First-principles data

compound	system	functional	remark	Arrhenius activation energy referenced to the adsorbed state at 250 °C [eV]	log10(A / s⁻¹) for the reaction from the adsorbed state at 250 °C	log10 of the forward rate constant from the adsorbed state (s⁻¹) at 250 °C	base-10 logarithm of the reverse rate coefficient in s⁻¹ at 250 °C	log10 γ (γ = reaction probability per collision) at 250 °C
a-Si3N4 with 4.3 NH2/nm² and 4.3 NH/nm²	reaction Ru(chd)(CO)3 → Ru(chd)(CO)2* + CO (Ru(chd)(CO)3 = tricarbonyl(1,3-cyclohexadiene)ruthenium), A = 1.16 nm², P = 10 Pa	transition-state theory on r2SCAN+rVV10	this method missed its lab check on sticking probabilities; its edge-sharing tetrahedra may be unusually reactive; one patch of a glass that a learned potential made; the slab has a lower form	1.61	13.2	-2.4	6.3	-13.5